At the B3LYP-D4/C-PCM level, the intermediate in the aqueous cleavage of the Ge-F bond of Ge(OH)3-F by F⁻ (3 further explicit waters, etchant at 1 mol/L, associative path; at this point: adduct) shows a Ge-F distance (bond to the leaving group) of 1.854 Å.